Computed values

We ran DD-PBE0 on HSE06 geometries on the Sc_Al-Mg_Al associate in w-aluminium nitride (charge 0, spin 1/2, about Cs symmetry, nucleus: Al with 4 N at 1.87 to 1.90 Å, 1.9 Å from the atom with the most spin) (remark: the isotropic part lacks core polarization) and found that its ²⁷Al Fermi contact coupling A_iso is -24.2 MHz and its axial part b of the aluminum-27 hyperfine interaction (A∥ = A_iso + 2b) is 0.83 MHz.

We ran DD-PBE0 on HSE06 geometries on the Be_Al defect in alpha-aluminum(III) oxide in R-3c (charge 0, spin 1/2, about C1 symmetry, nucleus: Al with 6 O at 1.82 to 1.97 Å, 1.87 Å from the atom with the most spin) (remark: the isotropic part lacks core polarization) and found that its ²⁷Al Fermi contact coupling A_iso is -25.5 MHz and its axial part b of the aluminum-27 hyperfine interaction (A∥ = A_iso + 2b) is 1.26 MHz.